DFT results

CoRh$_5$Al$_6$ [No. 71] | DFT (r2SCAN) | mean Bader charge (Co): -1.28 e | mean Bader charge (Rh): -2.22 e | mean Bader charge (Al): 2.07 e
Rb$_2$Ge$_4$O$_7$ [No. 164] | DFT (r2SCAN) | mean Bader charge (Rb): 0.87 e | mean Bader charge (Ge): 1.90 e | mean Bader charge (O): -1.33 e
NbGe [P212121] | DFT (r2SCAN) | mean Bader charge (Nb): 0.84 e | mean Bader charge (Ge): -0.84 e
BiSbO$_3$ [No. 148] | r2SCAN+rVV10 | mean Bader charge (Bi): 1.91 e | mean Bader charge (Sb): 1.91 e | mean Bader charge (O): -1.28 e
BaSc$_2$Pd$_9$ [No. 166] | DFT (r2SCAN) | mean Bader charge (Ba): 1.24 e | mean Bader charge (Sc): 1.68 e | mean Bader charge (Pd): -0.51 e
MgNiAl [No. 74] | DFT (r2SCAN) | mean Bader charge (Mg): 1.57 e | mean Bader charge (Ni): -2.14 e | mean Bader charge (Al): 0.57 e
Cu$_2$CrO$_4$ [No. 141] | r2SCAN+U | mean Bader charge (Cu): 1.21 e | mean Bader charge (Cr): 2.03 e | mean Bader charge (O): -1.11 e
C10H11CdNO8 [P-1, triclinic] | r2SCAN+rVV10 | mean Bader charge (N): -1.19 e | mean Bader charge (H): 0.38 e | mean Bader charge (Cd): 1.40 e | mean Bader charge (C): 0.57 e | mean Bader charge (O): -1.26 e
Mg16ZrAl12 [R3m] | DFT (r2SCAN) | mean Bader charge (Mg): 1.37 e | mean Bader charge (Zr): 0.61 e | mean Bader charge (Al): -1.88 e
Ca$_2$Pd$_4$GaSb$_3$ [No. 115] | DFT (r2SCAN) | mean Bader charge (Ca): 1.45 e | mean Bader charge (Pd): -0.74 e | mean Bader charge (Ga): 0.28 e | mean Bader charge (Sb): -0.08 e
Pt$_2$Cu$_2$P [No. 37] | DFT (r2SCAN) | mean Bader charge (Pt): -0.37 e | mean Bader charge (Cu): 0.40 e | mean Bader charge (P): -0.07 e
Li$_3$CeU$_2$S$_6$ [No. 12] | DFT (r2SCAN) | mean Bader charge (Li): 0.91 e | mean Bader charge (Ce): 1.79 e | mean Bader charge (U): 1.92 e | mean Bader charge (S): -1.39 e
NiCo(PO$_4$)$_2$ [No. 11] | r2SCAN+U | mean Bader charge (Ni): 1.56 e | mean Bader charge (Co): 1.84 e | mean Bader charge (P): 3.87 e | mean Bader charge (O): -1.39 e
ZrRuSn [No. 189] | DFT (r2SCAN) | mean Bader charge (Zr): 1.54 e | mean Bader charge (Ru): -1.36 e | mean Bader charge (Sn): -0.17 e
Ba2ZnO3 [C2/c] | DFT (r2SCAN) | mean Bader charge (Ba): 1.52 e | mean Bader charge (Zn): 1.13 e | mean Bader charge (O): -1.39 e
Al1 Mg1 Na1 O12 S3 [R3c, rhombohedral] | DFT (r2SCAN) | mean Bader charge (Na): 0.91 e | mean Bader charge (Mg): 1.79 e | mean Bader charge (Al): 2.64 e | mean Bader charge (S): 4.17 e | mean Bader charge (O): -1.49 e